*CH2C(O)CHC(CH2)O + *O → *CH2C(O)CHC(CH)O + *OH on Ru(0001) | r2SCAN+rVV10//rev-vdW-DF2 (remark: the same calculation in rev-vdW-DF2 missed its lab check) | activation energy relative to the separately adsorbed reactants 2.17 eV
amorphous In-Ga-Zn oxide (In:Ga:Zn = 5:1:6), O atom (bonded to 1 In and 3 Zn; 2.61 Å from the defect) at an O vacancy (charge +2; the missing O was bonded to 2 In and 1 Zn; nearest metals Zn at 2.1 Å, In at 2.4 Å, In at 2.4 Å, Zn at 3.0 Å and In at 3.3 Å) | r²SCAN (remark: not checked against measurements; a learned potential made the glass; includes a lasting rearrangement of the glass; without the cell's charged background, about 0.2 eV higher per unit of positive charge; with the core hole its sign may differ) | initial-state contribution to the O 1s binding energy shift from the average over O atoms in the defect-free film 0.12 eV | defect-induced initial-state shift in the O 1s binding energy of the same atom 0.57 eV
HfO2/N-incorporated SiO2 on (001) silicon, O atom (bonded to 1 Si at 1.62 Å and 2 Hf at 2.11 to 2.31 Å; 0.2 Å into the amorphous SiO2 from the SiO2/HfO2 interface nearest the channel's lower face) in a stack | PBEsol ΔSCF on HSE06 geometries (remark: atoms' shifts narrowly missed their lab check; one small model of the interface; a final state kept from drawing electrons into an empty level) | O 1s core-level shift relative to the mean binding energy inside the amorphous SiO2 on the channel's top face -0.27 eV | initial-state component of the O 1s binding-energy shift, referenced to the average peak position inside the a-SiO2 on the channel's top surface 0.20 eV | final-state term of ΔBE(O 1s) vs. avg. BE inside a-SiO2 on the channel's top side -0.47 eV
bare GaN(10-10) surface, C atom (in CH3; bonded to 3 H, and to Ga of the surface) of reacted InMe3 (split into CH3In (on Ga and N), CH3 (on N) and CH3 (on Ga)), 1.01 nm⁻² coverage | HSE06 ΔSCF on r2SCAN+rVV10 geometries (remark: not checked against measurements; other products may be lower) | C 1s CLS (ref.: C bonded to 3 H and In in InMe3 gas) -1.18 eV
reaction Co(tmeda)(CH3)Cl* → Co(tmeda)Cl* + CH3* on Al/Co-terminated CoAl(110), tmeda: tetramethylethylenediamine | optB88-vdW//rev-vdW-DF2 (remark: this method puts whole depositions too far uphill) | ΔE of reaction with adsorbates at infinite separation -0.87 eV
gaseous Co(acac)(C2H4)2, acac: acetylacetonato | PBE0-D3(BJ) (remark: a ground state's spin is unsure) | shortest Co-O distance, centre to ligand 1.922 angstrom | longest Co–O distance from central atom to ligand 2.025 angstrom | shortest Co-C distance, centre to ligand 2.059 angstrom | longest Co–C distance from central atom to ligand 2.153 angstrom | intrinsic atomic orbital charge on the central Co 1.10 e | QTAIM charge on the central Co 0.99 e
a-HfO2 with an areal fluorine density of 6.7×10¹⁴ cm⁻², reaction HfBr2* + 2 F* → Hf vacancy + HfF2Br2(g) at a top Hf atom (originally bonded to 5 F and 1 O), A = 1.19 nm² per surface cell | rev-vdW-DF2//r2SCAN+rVV10 (remark: not checked against measurements; a state may be metastable; one patch of a glass that a learned potential made; the surface is metastable, as it has a lower form) | E_des(etch product) 3.32 eV
a-InGaZnO4, In atom (neighbours O at 2.16, 2.18, 2.18, 2.24, 2.24 and 2.26 Å; nearest metal Ga at 2.97 Å; 2.87 Å from the defect) at interstitial H (charge 0; as H on metal; nearest metals Zn at 1.8 Å, Zn at 2.4 Å, Ga at 2.4 Å, In at 2.5 Å and In at 2.9 Å) | r²SCAN (remark: a learned potential made the glass; this form is never the stable one in HSE06) | s-orbital spin population in the atom's PAW sphere -0.001 electrons | p-projected spin density integrated over the atomic PAW sphere -0.002 electrons | d-projected spin population within the atomic PAW sphere -0.001 electrons
monoclinic gallium oxide, La incorporated on the Ga sublattice (La_Ga), oct. Ga site, uncharged, defect conc. 1E20/cm³ | PBEsol (partly with r2SCAN force constants) + T-matrix and Boltzmann transport (remark: the same calculation in r2SCAN missed its lab check) | average inverse relaxation time for phonon-defect scattering at 1.5 THz (mass term only) 0.64 ns⁻¹ | average inverse relaxation time for phonon-defect scattering at 2 THz (mass term only) 3.3 ns⁻¹ | average inverse relaxation time for phonon-defect scattering at 3 THz (mass term only) 35 ns⁻¹ | average inverse relaxation time for phonon-defect scattering at 4 THz (mass term only) 38 ns⁻¹ | average inverse relaxation time for phonon-defect scattering at 6 THz (mass term only) 15 ns⁻¹
clean Si-Co-Si trilayer-terminated CoSi2(111), C atom (bonded to H and 2 C; one of 2 alike) of intact adsorbed thiophene, 0.91 nm⁻² coverage | r2SCAN ΔSCF on r2SCAN+rVV10 geometries (remark: not checked against measurements) | core-level C 1s binding-energy shift (relative to C bonded to H and 2 C in gaseous thiophene, after adding the adsorbate-free surface's work function) -0.93 eV | initial-state part of the C 1s shift (relative to C bonded to H and 2 C in gaseous thiophene, after adding the adsorbate-free surface's work function) 1.65 eV | final-state (screening) part of the C 1s shift (relative to C bonded to H and 2 C in gaseous thiophene, after adding the adsorbate-free surface's work function) -2.58 eV
amorphous SiO2 with a surface OH concentration of 4.1 per nm², reaction O-SiHCl2* + H2O → O-SiHCl(OH)* + HCl (co-reactant's ligand exchange; following O-H* + SiHCl3 → O-SiHCl2* + HCl; the grafted Si is bonded to one O of the surface), lateral cell area of 1.45 nm² | transition-state theory on ωB97M-V//r2SCAN+rVV10 (remark: r2SCAN+rVV10 missed its lab check on barriers; one patch of a glass that a learned potential made) | log10 of the rate constant in s⁻¹ from the adsorbed state at 300 °C 5.9 | log10 of the rate constant in s⁻¹ from the adsorbed state at 400 °C 6.7
the aqueous cleavage of the Ga-As bond of Ga(OH)2(H2O)-AsH2 (a cluster model of GaAs) by acid hydrolysis with H3O⁺, 1 further explicit water, etchant at 1 mol/L, hydrolysis | ωB97M-V/C-PCM//B3LYP-D4 (remark: this method missed its lab check; includes the metal's uptake of water; the metal may hold too few waters; with so few waters the separated reactants lie too high, so the etchant seems too reactive) | G_rel of the reactant complex (RC) at 25 °C, with the infinitely separated reactants set to zero -35.5 kJ/mol | G_rel of the first TS (H transfer) at 25 °C, referenced to the free reactants 51.3 kJ/mol | ΔG(intermediate) vs. separated reactants (bond intact, no new ligand on the metal except H2O, 25 °C) 13.3 kJ/mol | Gibbs free energy of the product complex relative to the separated reactants at 25 °C 6.4 kJ/mol